HSEsol run on Sc₂Au₃Ag(110) surface [No. 99], 12.4 Å film finished: E_vac − E_F = 4.31 eV
DFT (r2SCAN) run on SrPdIn₄(100) surface [No. 11], 13.2 Å film finished: E_vac − E_F = 3.47 eV
rev-vdW-DF2 run on Ba₄AgIn(101) surface [No. 123], 15.9 Å film finished: E_vac − E_F = 2.32 eV
TM run on 1T-tantalum carbosulfide, 2D sheet, 3 layers finished: E_vac − E_F = 5.37 eV
DFT (r2SCAN) run on cobalt monotelluride (CoTe) [No. 129], 2D sheet, 3 layers finished: E_vac − E_F = 4.19 eV
r²SCAN+D3(BJ)-ATM run on Mg₃Y₃RhPd₂(101̄0) surface [No. 189], 12.6 Å film finished: E_vac − E_F = 3.04 eV
DFT-PBEsol run on Ti₄RuAlN₂(112̄0) surface [No. 187], 7.3 Å film finished: E_vac − E_F = 3.50 eV
GAM run on Ni₅Ga₆(001) surface [No. 71], 5.9 Å film finished: E_vac − E_F = 4.47 eV
DFT (LDA) run on V₂MoFe(110) surface [No. 225], 6.2 Å film finished: E_vac − E_F = 5.14 eV
DFT (LDA) run on Ag₃Al(100) surface [No. 12], 4.0 Å film (remark: doubtful) finished: E_vac − E_F = 4.67 eV
DFT (LDA) run on ordered CaGa₁.₅Al₀.₅(010) surface [No. 8], 9.0 Å film finished: E_vac − E_F = 3.85 eV
hybrid DFT (HSE06) run on Zr₃RuFe₂(101) surface [No. 123], 12.0 Å film (remark: doubtful) finished: E_vac − E_F = 3.72 eV
DFT-PBEsol run on BaCo2Ga5 [Immm], (100) surface, 6.1 Å film finished: E_vac − E_F = 3.69 eV
DFT-PBEsol run on VW₂CN₂(112̄0) surface [No. 187], 5.7 Å film finished: E_vac − E_F = 4.61 eV
DFT-PBEsol run on TiTa4W5 [P4/mmm], (110) surface, 9.0 Å film finished: E_vac − E_F = 4.85 eV
DFT (r2SCAN) run on Ti₂ZrMoC₄(112̄0) surface [No. 160], 7.8 Å film finished: E_vac − E_F = 3.63 eV
DFT (r2SCAN) run on Pd₃AuSn, (001)-oriented film, about 9 Å thick (on the ordered crystal's own axes), with Ag for the outermost Sn finished: E_vac − E_F = 5.03 eV
DFT (r2SCAN) run on tin(II) oxide (SnO), nitrogen dopant on an oxygen site (NO) in a sheet, 25% N finished: E_vac − E_F = 5.05 eV
r²SCAN+D3(BJ) run on TaSiTe [No. 129], 2D sheet, 3 layers finished: E_vac − E_F = 4.25 eV
hybrid DFT (HSE06) run on BaPt₂InSn(010) surface [No. 11], 9.3 Å film finished: E_vac − E_F = 3.55 eV
r²SCAN+rVV10 run on MnRh₂Sb(100) surface [No. 139], 8.2 Å film finished: E_vac − E_F = 4.51 eV
TM run on RhPd(0001) surface [No. 164], 8.9 Å film finished: E_vac − E_F = 5.15 eV
DFT (r2SCAN) run on indium antimony telluride (In₃SbTe₂) [No. 71], (100) slab, 6.5 Å film finished: E_vac − E_F = 4.39 eV
BLYP run on Hf₄Pd(110) surface [No. 139], 9.0 Å film finished: E_vac − E_F = 2.94 eV
DFT-PBEsol run on Ta₄Rh, (110)-oriented film, about 10 Å thick ({310} on the underlying cubic axes), with Nb for the outermost Ta finished: E_vac − E_F = 3.87 eV
rVV10 run on Zr₄CN₃(110) surface [No. 123], 11.5 Å film finished: E_vac − E_F = 2.75 eV
hybrid DFT (HSE06) run on CaY₂Cu₆(101̄0) surface [No. 191], 6.3 Å film (remark: doubtful) finished: E_vac − E_F = 3.62 eV
HISS run on FePTe [P21/c], (001) surface, 5.5 Å film finished: E_vac − E_F = 4.70 eV
r²SCAN+SOC run on ordered W₀.₆₂₅Mo₀.₃₇₅(110) surface [No. 123], 11.1 Å film finished: E_vac − E_F = 4.75 eV
HISS run on Ti₃Rh₄Au(101̄0) surface [No. 166], 6.3 Å film finished: E_vac − E_F = 4.00 eV
DFT (r2SCAN) run on Hf₂Nb₃C₂N₃(100) surface [No. 12], 9.2 Å film finished: E_vac − E_F = 4.49 eV
HSEsol run on CoNiCu3Al5 [P4mm], (110) surface, 8.2 Å film (remark: doubtful) finished: E_vac − E_F = 4.80 eV